DFT results

RPBE//r2SCAN+rVV10 gives the reaction As (adatom) + P (top layer) → As (top layer) + P (adatom) (incorporation of an adatom) on clean (110) InP (A_cell = 1.47 nm²) (remark: not checked against measurements) an incorporation energy (negative if favourable) of 0.00 eV.
LAK on r2SCAN geometries gives an O atom (bonded to 2 Ga and 1 Zn; 3.83 Å from the defect) at interstitial H (charge -1; as a hydroxyl; nearest metals Ga at 2.5 Å, Ga at 2.5 Å, Zn at 2.9 Å, Ga at 3.0 Å and Ga at 3.2 Å) in amorphous Ga-Zn mixed oxide with a molar Ga-to-Zn ratio of 2:1 (remark: such values missed their lab check; a learned potential made the glass; metals trap two of the electrons, and in HSE06 such forms are almost never as stable as charge +1; includes a lasting rearrangement of the glass) a ¹⁷O quadrupolar coupling constant C_Q of 4.58 MHz.
r2SCAN+rVV10 on rescaled rev-vdW-DF2 geometries gives a single molybdenum solute atom on a substitutional site 4.4 Å below the (10-11) surface of ruthenium (remark: the same calculation in rev-vdW-DF2 missed its lab check on pure metals) a Mo_Ru defect formation energy with chemical potentials from solid Mo and solid Ru of -0.25 eV.
HISS + transition-state theory with a kT/h prefactor gives an O dangling bond with a single Hf back neighbor near the interface of an amorphous HfO₂ film on monolayer WS₂ (1.4 Å into the amorphous HfO2 from interface 1, total charge 0, reaction: O-H + H′2 → O-H′ + HH′) (remark: one path at one site in one model; not checked against measurements) a log10(k_forward [s⁻¹]), ZPE included, at 125 °C of -10.5, a log10(k_forward [s⁻¹]), ZPE included, at 400 °C of -0.7, a log10(k_rev/s⁻¹) with zero-point energy correction at 125 °C of -9.7 and a log10(k_rev/s⁻¹) with zero-point energy correction at 400 °C of -0.2.
rev-vdW-DF2 predicts that Al(CH3)Cl adsorbed on Mo(321) (remark: this method missed its lab check; some starts fell apart, so it may be short-lived) has a ΔE_form (ref. Al(s), CH₄(g), HCl(g), H₂(g)) of -2.79 eV.
LAK on r2SCAN geometries predicts that a Zn atom (neighbours O at 1.92, 1.93, 2.13 and 2.18 Å; nearest metal Zn at 2.86 Å; 2.14 Å from the defect) at an O vacancy (charge +1; the missing O was bonded to 1 Ga and 3 Zn; nearest metals Ga at 1.8 Å, Zn at 1.9 Å, Zn at 2.1 Å, Zn at 2.6 Å and Ga at 3.1 Å) in amorphous InGaZnO_x (In/Ga/Zn molar ratio 1/3/6) (remark: not checked against measurements; a learned potential made the glass; the isotropic part lacks core polarization; this form is never the stable one in HSE06) has a ⁶⁷Zn isotropic hf coupling of 28.2 MHz, a principal value of A(⁶⁷Zn) with the smallest magnitude of 26.1 MHz, an intermediate-magnitude principal value of the ⁶⁷Zn hyperfine tensor of 26.5 MHz and a largest-magnitude principal value of the ⁶⁷Zn hyperfine tensor of 32.2 MHz.
DFT (r2SCAN) gives the Al–B complex (Al_Si–B_Si) in 4H-SiC (4H polytype, charge 0, Cs symmetry, local vibrational mode: the 2nd highest of 3, in a phonon gap) (remark: its lab check passed, but had no case like this; the structure may be metastable in r2SCAN) an isotopic shift Δν in the harmonic approximation (¹⁰B relative to ¹¹B at the B atom of the defect) of 3.7 cm⁻¹ and a ¹²C→¹³C isotope shift of the harmonic frequency for one C atom 1.68 Å from the defect's B of -10.4 cm⁻¹.
r2SCAN ΔSCF gives an O atom (of a hydroxyl; neighbours Ga at 2.05 Å (which has 5 O), Zn at 2.12 Å (5 O), In at 2.22 Å (5 O); H at 0.984 Å; 0.98 Å from the defect) at interstitial H (charge +1; as a hydroxyl; nearest metals Zn at 2.6 Å, Ga at 2.7 Å, Zn at 2.8 Å, Zn at 2.8 Å and In at 2.9 Å) in amorphous InGaZnO_x (In/Ga/Zn molar ratio 5/1/6) (remark: a learned potential made the glass; without the cell's charged background, about 0.2 eV higher per unit of positive charge) an O 1s BE shift vs. mean O BE of the defect-free film of 2.09 eV.
HSE06 on r2SCAN geometries gives a Ga atom (bonded to 4 O at 1.81 to 1.88 Å) in low-density non-crystalline InGaZnO₄ (mass density 4.75 g/cm³) (sample 2, generated by quenching, no defect introduced) (remark: such values missed their lab check; a learned potential made the glass) a quadrupole interaction constant C_Q of the ⁷¹Ga nucleus of -18.5 MHz.
r2SCAN+rVV10 gives a free-standing (010) film of 6 cation layers cut from polar orthorhombic (Pca21) HfO2 (polar axis c, with 2 × (O replaced by NH) on each face per 26 Å² cell) (remark: not checked against measurements; sensitive to the arrangement of H; the k-mesh can miss a band edge) an IP (average of both sides) of 5.58 eV, an EA (average of both surfaces) of 2.09 eV and a calculated band gap Eg (counting any surface states) of 3.49 eV.
RPBE predicts that Sn5 cluster on Ta(110) (unreacted with the surface) (remark: the same calculation in r2SCAN+rVV10 missed its lab check) has an energy of the heaped or upright form less the flat-lying form of 0.73 eV.
r2SCAN+rVV10 with spin–orbit coupling predicts that C on N's site in free-standing monolayer h-BN (remark: such values missed their lab check) has a (0/+) CTL above the VBM of -0.65 eV, an ε(+1/0) vs. vacuum of -6.69 eV, a (-/0) CTL above the VBM of 2.56 eV and an ε(0/-1) vs. vacuum of -3.49 eV.